DFT results

Crystal & Space group & Functional & Result \\
\hline
Ca$_3$Cu$_2$In$_4$ & No. 12 & r²SCAN & imaginary part of the interband dielectric function at 0.5 eV 46; imaginary part of the interband dielectric function at 0.75 eV 28; imaginary part of the interband dielectric function at 1 eV 22; imaginary part of the interband dielectric function at 1.25 eV 32; imaginary part of the interband dielectric function at 1.5 eV 27; imaginary part of the interband dielectric function at 2 eV 19 \\
Ca$_8$LaPt$_6$ & No. 148 & r²SCAN & imaginary part of the interband dielectric function at 0.5 eV 57; imaginary part of the interband dielectric function at 0.75 eV 45; imaginary part of the interband dielectric function at 1 eV 37; imaginary part of the interband dielectric function at 1.25 eV 25; imaginary part of the interband dielectric function at 1.5 eV 15; imaginary part of the interband dielectric function at 2 eV 5.4 \\
As$_4$Pd & No. 14 & r²SCAN & imaginary part of the interband dielectric function at 3 eV 17; imaginary part of the interband dielectric function at 5 eV 12 \\
Ga$_5$Sn$_4$ & No. 139 & r²SCAN & imaginary part of the interband dielectric function at 3 eV 7.1; imaginary part of the interband dielectric function at 5 eV 1.4 \\
Ag$_3$Ba$_2$In & No. 8 & r²SCAN & imaginary part of the interband dielectric function at 0.5 eV 64; imaginary part of the interband dielectric function at 0.75 eV 52; imaginary part of the interband dielectric function at 1 eV 38; imaginary part of the interband dielectric function at 1.25 eV 27; imaginary part of the interband dielectric function at 1.5 eV 20; imaginary part of the interband dielectric function at 2 eV 14 \\
Ag$_2$CaGe$_2$ & No. 139 & r²SCAN & imaginary part of the interband dielectric function at 3 eV 9.7; imaginary part of the interband dielectric function at 5 eV 7.5 \\
Ca$_2$Pd$_5$ScZn$_2$ & No. 127 & r²SCAN & imaginary part of the interband dielectric function at 0.5 eV 82; imaginary part of the interband dielectric function at 0.75 eV 57; imaginary part of the interband dielectric function at 1 eV 41; imaginary part of the interband dielectric function at 1.25 eV 28; imaginary part of the interband dielectric function at 1.5 eV 16; imaginary part of the interband dielectric function at 2 eV 10 \\
Zr2PdH2 & I4/mmm & r²SCAN & imaginary part of the interband dielectric function at 0.5 eV 63; imaginary part of the interband dielectric function at 0.75 eV 36; imaginary part of the interband dielectric function at 1 eV 27; imaginary part of the interband dielectric function at 1.25 eV 22; imaginary part of the interband dielectric function at 1.5 eV 14; imaginary part of the interband dielectric function at 2 eV 8.7 \\